DFT results

Formula & System & Method & Remark & Result \\
\hline
bare CoSi2(111), ending in a Si-Co-Si trilayer & reaction Hf(NMe2)4 → Hf(NMe2)3* + NMe2* (Hf(NMe2)4 = tetrakis(dimethylamido)hafnium) at a full inhibitor layer of (dimethylamino)trimethylsilane (bound by SiMe3(NMe2) → SiC5H14N* + H*; 2.7 per nm²), 1.10 nm² cell, gas at 10 Pa & transition-state theory on r2SCAN+rVV10 & not checked against measurements; a surface atom is drawn up, over an unknown barrier; from a constrained structure, not a true saddle; the final products' energy is unknown; with estimated vibrations & base-10 logarithm of the per-site net rate in s⁻¹ at 150 °C, assuming no competing reactions -46.8; base-10 logarithm of the per-site net rate in s⁻¹ at 250 °C, assuming no competing reactions -39.4; base-10 logarithm of the per-site net rate in s⁻¹ at 350 °C, assuming no competing reactions -34.3 \\
Cl-terminated α-cristobalite SiO₂(101) (4.9 Cl/nm²) & reaction Cl* + Hf(MeCp)2Me(OMe) → Me* + Hf(MeCp)2Cl(OMe) (Hf(MeCp)2Me(OMe) = methoxo(methyl)bis(methylcyclopentadienyl)hafnium), in-plane cell area 1.63 nm², pressure of the gas 10 Pa & transition-state theory on r2SCAN+rVV10 & this method missed its lab check on sticking probabilities; a higher saddle may lie on the way; with estimated vibrations & base-10 logarithm of the per-site net rate in s⁻¹ at 150 °C, assuming no competing reactions -12.0; base-10 logarithm of the per-site net rate in s⁻¹ at 250 °C, assuming no competing reactions -10.7; base-10 logarithm of the per-site net rate in s⁻¹ at 350 °C, assuming no competing reactions -9.7; base-10 logarithm of the per-site net rate in s⁻¹ at 450 °C, assuming no competing reactions -9.1 \\
amorphous Si₃N₄ with 4.3 NH₂ and 4.3 NH per 100 Å² of surface & reaction N-H* + Al(iBu)3 → N-Al(iBu)2* + isobutane (Al(iBu)3 = triisobutylaluminium), in-plane cell area 2.33 nm², pressure of the gas 10 Pa & transition-state theory on r2SCAN+rVV10 & this method missed its lab check on sticking probabilities; a lower path may exist; its edge-sharing tetrahedra may be unusually reactive; one patch of a glass that a learned potential made; the slab has a lower form & base-10 logarithm of the per-site net rate in s⁻¹ at 150 °C, assuming no competing reactions -1.9; base-10 logarithm of the per-site net rate in s⁻¹ at 250 °C, assuming no competing reactions 0.5; base-10 logarithm of the per-site net rate in s⁻¹ at 350 °C, assuming no competing reactions 1.4; base-10 logarithm of the per-site net rate in s⁻¹ at 450 °C, assuming no competing reactions 0.6 \\
amorphous Al2O3 with 7.2 OH per nm² & reaction [C8H18O3P]H* + MoCl5 → [C8H18O3P]MoCl4* + HCl at a full inhibitor layer of octylphosphonic acid (bound by OctPO3H2 → OctPO3H2*; 4.5 per nm²), 1.11 nm² cell, gas at 10 Pa & transition-state theory on rev-vdW-DF2//r2SCAN+rVV10 & not checked against measurements; a chelated product may be lower; from a constrained structure, not a true saddle; one patch of a glass that a learned potential made; the reference layer relaxed to a lower form; the slab has a lower form; with estimated vibrations & base-10 logarithm of the per-site net rate in s⁻¹ at 250 °C, assuming no competing reactions -25.9; base-10 logarithm of the per-site net rate in s⁻¹ at 400 °C, assuming no competing reactions -20.7; base-10 logarithm of the per-site net rate in s⁻¹ at 550 °C, assuming no competing reactions -17.3 \\
clean Co(0001) surface & reaction MoCl5 → MoCl4* + Cl* at a full inhibitor layer of ethanol (bound by EtOH → C2H5O* + ½ H2; 5.4 per nm²), in-plane cell area 1.47 nm², pressure of the gas 10 Pa & transition-state theory on r2SCAN+rVV10 & not checked against measurements; a product has no bond to the surface, and might desorb; from a constrained structure, not a true saddle; the adsorbed precursor is ionized, so this holds only at about one per cell; the product can fall back, so it assumes a further step that takes 1 s; the top may be a constrained point on the way into the layer; with estimated vibrations & base-10 logarithm of the per-site net rate in s⁻¹ at 250 °C, assuming no competing reactions 1.5; base-10 logarithm of the per-site net rate in s⁻¹ at 400 °C, assuming no competing reactions 0.8; base-10 logarithm of the per-site net rate in s⁻¹ at 550 °C, assuming no competing reactions -1.5 \\
clean distorted cubic-phase TaN(100) & reaction Hf(NMe2)4 → Hf(NMe2)3* + NMe2* (Hf(NMe2)4 = tetrakis(dimethylamido)hafnium) at a full inhibitor layer of aniline (bound by aniline → C6H6N* + ½ H2; 3.9 per nm²), in-plane cell area 1.54 nm², pressure of the gas 10 Pa & transition-state theory on rev-vdW-DF2//r2SCAN+rVV10 & not checked against measurements; a structure isn't fully relaxed; from a constrained structure, not a true saddle; its electronic state is in doubt; the final products' energy is unknown; the ideal slab's distortion is peculiar to this cell; with estimated vibrations & base-10 logarithm of the per-site net rate in s⁻¹ at 150 °C, assuming no competing reactions -52.1; base-10 logarithm of the per-site net rate in s⁻¹ at 250 °C, assuming no competing reactions -43.5; base-10 logarithm of the per-site net rate in s⁻¹ at 350 °C, assuming no competing reactions -37.6 \\
amorphous Si₂N₂O slab bearing NH₂ (1.7 nm⁻²), OH (3.4 nm⁻²) and NH (3.4 nm⁻²) & reaction N-H* + Ru(dmbd)(CO)3 → N-Ru(CO)3(dmbd·H)* (Ru(dmbd)(CO)3 = tricarbonyl(2,3-dimethylbutadiene)ruthenium), in-plane cell area 1.18 nm², pressure of the gas 10 Pa & transition-state theory on r2SCAN+rVV10 & this method missed its lab check on sticking probabilities; a lower path may exist; its edge-sharing tetrahedra may be unusually reactive; one patch of a glass that a learned potential made; the product can fall back, so it assumes a further step that takes 1 s; the slab has a lower form; with estimated vibrations & base-10 logarithm of the per-site net rate in s⁻¹ at 150 °C, assuming no competing reactions -22.5; base-10 logarithm of the per-site net rate in s⁻¹ at 250 °C, assuming no competing reactions -21.0; base-10 logarithm of the per-site net rate in s⁻¹ at 350 °C, assuming no competing reactions -20.0; base-10 logarithm of the per-site net rate in s⁻¹ at 450 °C, assuming no competing reactions -19.2 \\
a-HfO₂ with 6.7 F/nm² & reaction [C4H9S]* + Ru(tmm)(CO)3 → [C4H9S]Ru(tmm)(CO)2* + CO (Ru(tmm)(CO)3 = tricarbonyl(trimethylenemethane)ruthenium) at a full inhibitor layer of butanethiol (bound by BuSH + F* → C4H9S* + HF; 4.2 per nm²), less one molecule per cell,, in-plane cell area 1.19 nm², pressure of the gas 10 Pa & transition-state theory on optB88-vdW//r2SCAN+rVV10 & not checked against measurements; an unconfirmed saddle; one patch of a glass that a learned potential made; the separated products may be too high; the slab has a lower form; with estimated vibrations & base-10 logarithm of the per-site net rate in s⁻¹ at 150 °C, assuming no competing reactions -12.9; base-10 logarithm of the per-site net rate in s⁻¹ at 250 °C, assuming no competing reactions -10.6; base-10 logarithm of the per-site net rate in s⁻¹ at 350 °C, assuming no competing reactions -9.1 \\
clean Cu(111) surface & reaction Ru(tmm)(CO)3 → Ru(tmm)(CO)2* + CO* (Ru(tmm)(CO)3 = tricarbonyl(trimethylenemethane)ruthenium) at a full inhibitor layer of butanethiol (bound by BuSH → C4H9S* + ½ H2; 6.1 per nm²), in-plane cell area 1.48 nm², pressure of the gas 10 Pa & transition-state theory on rev-vdW-DF2//r2SCAN+rVV10 & not checked against measurements; a structure isn't fully relaxed; a surface atom is drawn up, over an unknown barrier; from a constrained structure, not a true saddle; the final products' energy is unknown; the inhibitors move aside, over an unknown barrier; with estimated vibrations & base-10 logarithm of the per-site net rate in s⁻¹ at 150 °C, assuming no competing reactions -47.7; base-10 logarithm of the per-site net rate in s⁻¹ at 250 °C, assuming no competing reactions -38.8; base-10 logarithm of the per-site net rate in s⁻¹ at 350 °C, assuming no competing reactions -32.7 \\
bare TiN(100) & reaction Ru(tmm)(CO)3 → Ru(tmm)(CO)2* + CO* (Ru(tmm)(CO)3 = tricarbonyl(trimethylenemethane)ruthenium) at a full inhibitor layer of phenol (bound by phenol → C6H5O* + ½ H2; 5.6 per nm²), less one molecule per cell,, 1.78 nm² cell, gas at 10 Pa & transition-state theory on rev-vdW-DF2//r2SCAN+rVV10 & not checked against measurements; from a constrained structure, not a true saddle; the final products' energy is unknown; with estimated vibrations & base-10 logarithm of the per-site net rate in s⁻¹ at 150 °C, assuming no competing reactions -50.1; base-10 logarithm of the per-site net rate in s⁻¹ at 250 °C, assuming no competing reactions -41.0; base-10 logarithm of the per-site net rate in s⁻¹ at 350 °C, assuming no competing reactions -34.7 \\
hydroxylated monoclinic ZrO2(-111), with 4.5 bridging OH per nm² & reaction MoCl5 → MoCl4* + Cl* at a full inhibitor layer of ethanol (bound by EtOH + OH* → C2H5O* + H2O; 4.5 per nm²), less one molecule per cell,, 1.33 nm² cell, gas at 10 Pa & transition-state theory on rev-vdW-DF2//r2SCAN+rVV10 & not checked against measurements; from a constrained structure, not a true saddle; in the adsorbed product the ligand only bridges to the surface; no saddle was found; other bonds change too; the product can fall back, so it assumes a further step that takes 1 s; with estimated vibrations & base-10 logarithm of the per-site net rate in s⁻¹ at 250 °C, assuming no competing reactions 4.1; base-10 logarithm of the per-site net rate in s⁻¹ at 400 °C, assuming no competing reactions 3.1; base-10 logarithm of the per-site net rate in s⁻¹ at 550 °C, assuming no competing reactions 0.0 \\
hydroxylated hexagonal La2O3(0001), with 10.0 OH per nm² & reaction O-H* + Ru(EtCp)2 → O-Ru(EtCp)* + EtCpH (Ru(EtCp)2 = bis(ethylcyclopentadienyl)ruthenium) at a full inhibitor layer of butanethiol (bound by BuSH + OH* → C4H9S* + H2O; 5.8 per nm²), 1.20 nm² cell, gas at 10 Pa & transition-state theory on optB88-vdW//r2SCAN+rVV10 & not checked against measurements; crowded by its periodic images; from a constrained structure, not a true saddle; the final products' energy is unknown; the slab has a lower form; the surface has many forms, and lower ones may exist; with estimated vibrations & base-10 logarithm of the per-site net rate in s⁻¹ at 150 °C, assuming no competing reactions -143.6; base-10 logarithm of the per-site net rate in s⁻¹ at 250 °C, assuming no competing reactions -116.5; base-10 logarithm of the per-site net rate in s⁻¹ at 350 °C, assuming no competing reactions -98.0 \\
Ru(0001) with a (2×2) overlayer of 0.25 ML O in hcp hollow sites & reaction Hf(NMe2)4 → C8H23HfN4* + H* (by C-H scission, on the surface's metal atoms; Hf(NMe2)4 = tetrakis(dimethylamido)hafnium) at a full inhibitor layer of (dimethylamino)trimethylsilane (bound by SiMe3(NMe2) → SiC3H9* + C2H6N*; 1.1 per nm²), in-plane cell area 1.76 nm², pressure of the gas 10 Pa & transition-state theory on optB88-vdW//r2SCAN+rVV10 & not checked against measurements; assumes that the H is carried off; the inhibitors move aside, over an unknown barrier; with estimated vibrations & base-10 logarithm of the per-site net rate in s⁻¹ at 150 °C, assuming no competing reactions -4.4; base-10 logarithm of the per-site net rate in s⁻¹ at 250 °C, assuming no competing reactions -4.7; base-10 logarithm of the per-site net rate in s⁻¹ at 350 °C, assuming no competing reactions -4.8 \\
amorphous Ta₂O₅ with 4.7×10¹⁴ OH/cm² & reaction MoCl5 → MoCl4* + Cl* at a full inhibitor layer of butylphosphonic acid (bound by BuPO3H2 + OH* → PC4H10O3* + H2O; 4.7 per nm²), in-plane cell area 1.27 nm², pressure of the gas 10 Pa & transition-state theory on HSE06-D3(BJ)//r2SCAN+rVV10 & not checked against measurements; from a constrained structure, not a true saddle; one patch of a glass that a learned potential made; the final products' energy is unknown; the slab has a lower form; with estimated vibrations & base-10 logarithm of the per-site net rate in s⁻¹ at 550 °C, assuming no competing reactions -29.0 \\
clean Mo(110) surface & reaction MoO2Cl2 → MoOCl2* + O* at a full inhibitor layer of CF3C2H4SH (bound by CF3C2H4SH → C3H4SF3* + ½ H2; 5.9 per nm²), less one molecule per cell,, in-plane cell area 1.54 nm², pressure of the gas 10 Pa & transition-state theory on optB88-vdW//r2SCAN+rVV10 & not checked against measurements; from a constrained structure, not a true saddle; other bonds change too; the inhibitors move aside, over an unknown barrier; the reference layer relaxed to a lower form; the top may be a constrained point on the way into the layer; with estimated vibrations & base-10 logarithm of the per-site net rate in s⁻¹ at 250 °C, assuming no competing reactions -5.8; base-10 logarithm of the per-site net rate in s⁻¹ at 400 °C, assuming no competing reactions -4.6; base-10 logarithm of the per-site net rate in s⁻¹ at 550 °C, assuming no competing reactions -3.8 \\
amorphous TiO2 with 4.1 OH per nm², carrying the product of O-H* + Ru(acac)3 → O-Ru(acac)2* + Hacac & reaction Ru(acac)2* + H2 → RuH(acac)* + Hacac, in-plane cell area 1.46 nm², pressure of the gas 10 Pa & transition-state theory on r2SCAN+rVV10 & not checked against measurements; one patch of a glass that a learned potential made; the precursor's own reaction is doubtful; the saddle covers only part of the step & base-10 logarithm of the per-site net rate in s⁻¹ at 150 °C, assuming no competing reactions -13.3; base-10 logarithm of the per-site net rate in s⁻¹ at 250 °C, assuming no competing reactions -10.1; base-10 logarithm of the per-site net rate in s⁻¹ at 350 °C, assuming no competing reactions -8.0; base-10 logarithm of the per-site net rate in s⁻¹ at 450 °C, assuming no competing reactions -6.4 \\
OH- and H-passivated Si(100)-(2×1) with one of each on every dimer and the OH groups lined up on a single side of the row & reaction Ru(tmm)(CO)3 → Ru(tmm)(CO)2* + CO (Ru(tmm)(CO)3 = tricarbonyl(trimethylenemethane)ruthenium), in-plane cell area 1.18 nm², pressure of the gas 10 Pa & transition-state theory on ωB97M-V//r2SCAN+rVV10 & r2SCAN+rVV10 missed its lab check on sticking probabilities & base-10 logarithm of the per-site net rate in s⁻¹ at 150 °C, assuming no competing reactions -14.1; base-10 logarithm of the per-site net rate in s⁻¹ at 250 °C, assuming no competing reactions -11.5; base-10 logarithm of the per-site net rate in s⁻¹ at 350 °C, assuming no competing reactions -9.7; base-10 logarithm of the per-site net rate in s⁻¹ at 450 °C, assuming no competing reactions -8.4 \\
clean Pt(111) surface & reaction [C2H3O2]* + Hf(NMe2)4 → NMe2* + [C2H3O2]Hf(NMe2)3* (Hf(NMe2)4 = tetrakis(dimethylamido)hafnium) at a full inhibitor layer of acetic acid (bound by AcOH → C2H3O2* + ½ H2; 7.2 per nm²), in-plane cell area 1.67 nm², pressure of the gas 10 Pa & transition-state theory on rev-vdW-DF2//r2SCAN+rVV10 & not checked against measurements; a structure isn't fully relaxed; from a constrained structure, not a true saddle; the final products' energy is unknown; with estimated vibrations & base-10 logarithm of the per-site net rate in s⁻¹ at 150 °C, assuming no competing reactions -43.8; base-10 logarithm of the per-site net rate in s⁻¹ at 250 °C, assuming no competing reactions -36.6; base-10 logarithm of the per-site net rate in s⁻¹ at 350 °C, assuming no competing reactions -31.7 \\
clean W(110) surface & reaction WF6 → WF5* + F* at a full inhibitor layer of acetic acid (bound by AcOH → C2H3O2* + ½ H2; 7.4 per nm²), less one molecule per cell,, in-plane cell area 1.48 nm², pressure of the gas 10 Pa & transition-state theory on r2SCAN+rVV10 & not checked against measurements; from a constrained structure, not a true saddle; the adsorbed precursor is ionized, so this holds only at about one per cell; the inhibitors move aside, over an unknown barrier; the product can fall back, so it assumes a further step that takes 1 s; with estimated vibrations & base-10 logarithm of the per-site net rate in s⁻¹ at 250 °C, assuming no competing reactions -12.3; base-10 logarithm of the per-site net rate in s⁻¹ at 400 °C, assuming no competing reactions -12.4; base-10 logarithm of the per-site net rate in s⁻¹ at 550 °C, assuming no competing reactions -12.4 \\
Ge(100) (2×1) reconstructed surface with every dimer atom capped by one H & reaction Ge-H* + MoF6 → Ge-MoF5* + HF, in-plane cell area 1.28 nm², pressure of the gas 10 Pa & transition-state theory on optB88-vdW//r2SCAN+rVV10 & r2SCAN+rVV10 missed its lab check on sticking probabilities; an electron probably moves on adsorption; the path was followed in a higher electronic state; with estimated vibrations & base-10 logarithm of the per-site net rate in s⁻¹ at 150 °C, assuming no competing reactions -9.1; base-10 logarithm of the per-site net rate in s⁻¹ at 250 °C, assuming no competing reactions -7.3; base-10 logarithm of the per-site net rate in s⁻¹ at 350 °C, assuming no competing reactions -6.1; base-10 logarithm of the per-site net rate in s⁻¹ at 450 °C, assuming no competing reactions -5.2 \\
hydroxylated wurtzite ZnO(0001), with 5.6 bridging OH per nm² & reaction O-H* + MoF6 → O-MoF5* + HF (with that O pulled off the surface in the product's settled form), 1.08 nm² cell, gas at 10 Pa & transition-state theory on HSE06-D3(BJ)//r2SCAN+rVV10 & r2SCAN+rVV10 missed its lab check on sticking probabilities; includes a rearrangement of the surface; the polar slab has an unscreened field; the saddle may be that of another motion & base-10 logarithm of the per-site net rate in s⁻¹ at 150 °C, assuming no competing reactions 3.7; base-10 logarithm of the per-site net rate in s⁻¹ at 250 °C, assuming no competing reactions 4.2; base-10 logarithm of the per-site net rate in s⁻¹ at 350 °C, assuming no competing reactions 4.2; base-10 logarithm of the per-site net rate in s⁻¹ at 450 °C, assuming no competing reactions 4.1 \\
wurtzite CoO(0001) with 5.7 bridging OH per nm² (a model of native cobalt oxide) & reaction O-[C4H12NSi]* + Hf(NMe2)4 → O-Hf(NMe2)3* + [C4H12NSi]NMe2 (Hf(NMe2)4 = tetrakis(dimethylamido)hafnium) at a full inhibitor layer of bis(dimethylamino)dimethylsilane (bound by SiMe2(NMe2)2 + H* → SiC4H12N* + C2H7N; 2.8 per nm²), in-plane cell area 1.40 nm², pressure of the gas 10 Pa & transition-state theory on HSE06-D3(BJ)//r2SCAN+rVV10 & not checked against measurements; from a constrained structure, not a true saddle; other bonds change too; the final products' energy is unknown; with estimated vibrations & base-10 logarithm of the per-site net rate in s⁻¹ at 150 °C, assuming no competing reactions -57.2; base-10 logarithm of the per-site net rate in s⁻¹ at 250 °C, assuming no competing reactions -47.3; base-10 logarithm of the per-site net rate in s⁻¹ at 350 °C, assuming no competing reactions -40.5 \\
amorphous MoO₃ with 4.1 OH per nm² (a model of molybdenum's native oxide) on which MoOF₄ has reacted with a surface O-H* to give O-MoOF₃* and HF & reaction MoOF3* + H2 → MoHOF2* + HF, in-plane cell area 1.46 nm², pressure of the gas 10 Pa & transition-state theory on r2SCAN+rVV10 & not checked against measurements; from a constrained structure, not a true saddle; one patch of a glass that a learned potential made; the precursor's own reaction is doubtful; with estimated vibrations & base-10 logarithm of the per-site net rate in s⁻¹ at 150 °C, assuming no competing reactions -12.3; base-10 logarithm of the per-site net rate in s⁻¹ at 250 °C, assuming no competing reactions -9.2; base-10 logarithm of the per-site net rate in s⁻¹ at 350 °C, assuming no competing reactions -7.1; base-10 logarithm of the per-site net rate in s⁻¹ at 450 °C, assuming no competing reactions -5.5 \\